Calculated properties

Calculations on the sulfur–scandium neutral-atom pair in isolation (lowest electronic state found, head-on collision, vs. center-of-mass energy) with scalar-relativistic ωB97M-V (remark: not checked against measurements) yield a minimum internuclear distance at a collision energy of 1000 eV of 0.4532 Å and a minimum internuclear distance at a collision energy of 3000 eV of 0.295 Å.

With GGA-PBEsol, we obtain for the polar Pca2₁ phase of Hf0.5Zr0.5O2 with 9.38 cat.% Be and compensating vacancies on 4.69% of O sites (unstressed, one Zr15Hf14Be3O61 special quasi-random structure, single-domain, long axis labelled 1, positive 3 along the polarization relative to the fluorite parent phase) (remark: not checked against measurements) a piezoelectric coefficient e33 of -0.66 C/m², a piezoelectric coefficient e31 of -0.91 C/m², a piezoelectric coefficient e32 of -0.88 C/m², a piezoelectric coefficient e15 of -0.05 C/m² and a piezoelectric coefficient e24 of 0.46 C/m².

With HSE, we obtain for the point defect Ta_{i} in baddeleyite-type hafnium dioxide (charge -2, spin 1/2, about C1 symmetry, nucleus: O with 4 Hf at 2.16 to 2.25 Å, 3.06 Å from the atom with the most spin) (remark: this charge is never the stable one) an integrated p spin density inside the atomic PAW sphere of 0.038 electrons.

Calculations on cleavage of the CHF2CF–F bond in gas-phase CHF2CF2 (parent molecule: 1,1,2,2-tetrafluoroethyl radical) with r2SCAN-D4//ωB97X-D3(BJ) (remark: not checked against measurements) yield a D_0 of 5.15 eV.

With r2SCAN+rVV10//rev-vdW-DF2, we obtain for the reaction CH3CH2C(C)O* + O* → CH3CHC(C)O* + OH* on the Mo(321) surface (remark: not checked against measurements) a reaction energy with each species adsorbed separately of 0.53 eV.

With HSE, we obtain for polar orthorhombic (space group No. 29) ZrO2 co-substituted with La (3.12% of cation sites) and Ga (3.12% of cation sites) plus compensating O-site vacancies (1.56% of O sites) (unstressed, one Zr30LaGaO63 special quasi-random structure, single-domain, long axis labelled 1, positive 3 along the polarization relative to the fluorite parent phase) (remark: not checked against measurements) an elastic constant C44 of 86 GPa, an elastic constant C55 of 76 GPa and an elastic constant C66 of 107 GPa.

Calculations on the gas-phase ion-pair formation e⁻ + HOBr → OH⁺ + Br⁻ + e⁻ with r2SCAN-D4//ωB97X-D3(BJ) (remark: not checked against measurements) yield a thermochemical threshold at 0 K of 11.71 eV.

Calculations on an O atom (neighbours In at 2.11 Å (which has 5 O), In at 2.14 Å (6 O), In at 2.18 Å (6 O), In at 2.31 Å (4 O); 2.59 Å from the defect) at an O vacancy (charge 0; the missing O was bonded to 4 In; nearest metals In at 1.9 Å, In at 2.0 Å, In at 2.6 Å, In at 2.6 Å and In at 3.6 Å) in amorphous oxide with a metal composition of In:Ga:Zn = 3:1:1 with r2SCAN with half a core hole (remark: such values missed their lab check; a learned potential made the glass) yield an O K-edge XANES onset shift (same atom, with defect minus without) of -0.14 eV and a centre-of-gravity shift of the O K-edge absorption spectrum with respect to the same atom in the defect-free cell of -0.02 eV.

Calculations on the conversion of SiHF(SiH3)2 and H2O to SiHF(OH)(SiH3) and SiH4 in an aqueous medium (1 M in pure H2O, no dissociation, no explicit solvent waters) with ωB97M-V/C-PCM//B3LYP-D4 (remark: checked against only a few measurements) yield a ΔG at 25 °C of -116.8 kJ/mol.

With r2SCAN with HSE06 band edges, we obtain for F on O's site in ZnInGaO4 in R3m (on the 3a site with 1 Ga + 3 Zn neighbours at a mean 1.98 Å, with the pure elements as reservoirs) (remark: not checked against measurements) a defect formation energy at mid-gap of -2.03 eV and an energetically most favorable charge state, Fermi level halfway between VBM and CBM of 1 e.

Calculations on perovskite SrHfO3 with 1 Al and 1 Ta both substituting for Hf per 8 formula units (lowest-energy configuration found, zero stress, space group P-1, pseudocubic axes with a ≤ b ≤ c) with GGA-PBEsol (remark: not checked against measurements) yield a lattice parameter along the a axis of 4.024 Å, a unit-cell edge length b of 4.026 Å, a c of 4.035 Å, a V per formula unit of 65.37 Å³, a mean octahedron–anion–octahedron bond angle of 161.3 deg and a greatest deviation of any interaxial angle from 90° of 0.1 deg.

With harmonic transition-state theory on RPBE//rev-vdW-DF2, we obtain for the reaction CH2C(O)CHCHCHCH* + O* → CHCHCHCHC(CH)O* + OH* on the Ir(211) surface (remark: a much lower path may exist) a lg(kf/s⁻¹) at 200 °C, site-normalised, unit coverages of -6.8, a lg(kf/s⁻¹) at 300 °C, site-normalised, unit coverages of -3.2, a lg(kf/s⁻¹) at 400 °C, site-normalised, unit coverages of -0.7 and a log10 of the reverse reaction rate per site in s⁻¹ at unit coverages and 300 °C of -2.1.

Calculations on a Cl atom (in ClH3NSi; bonded to Si) of the adsorbed product of the step N-SiHCl2* + NH3 → N-SiHCl(NH2)* + HCl (earlier: SiHCl3 binds at N-H and loses Cl as HCl) on NH2- and NH-covered beta-phase Si3N4(0001) (6.0 and 6.0 per nm², respectively) (adsorbed at a surface density of 0.67 × 10¹⁴ per cm²) with PBEsol ΔSCF on r2SCAN+rVV10 geometries (remark: its lab check passed, but had no case like this; the product may have lower forms) yield an EB(Cl 2p3/2) (adsorbate-free surface E_vac = 0, calibrated to one experimental line) of 203.99 eV.

Calculations on a stack of monoclinic ZrO2(010) between TiN(001) electrodes with GGA-PBEsol (remark: one small model of the interface) yield a Bader charge transfer to the electrode per interface area, in electrons gained of -0.88 per nm².

With B2GP-PLYP-D3(BJ)//ωB97X-D3(BJ), we obtain for gaseous IrFCl (name: chlorofluoroiridium) (remark: the doublet is spin-contaminated, so the true gap may differ much) a doublet-state electronic energy with respect to the quartet state of 0.55 eV.

With r2SCAN+rVV10, we obtain for the reaction SiH4(g) → SiH3* + H* (dissociative adsorption; SiH3 goes to the As atom and H to the Ga atom) at two bonded surface atoms (bare Ga and bare As) on clean GaAs(110) surface (cell cross-section 1.35 nm² parallel to the surface) (remark: this method missed its lab check on barriers; a lower path may exist) an activation energy from the adsorbed state of 1.18 eV, a ΔETS with reactants at infinite separation as reference of 0.83 eV, a reverse activation energy of 1.51 eV and an effective energy barrier (largest climb from any state to any later state on the path) of 1.18 eV.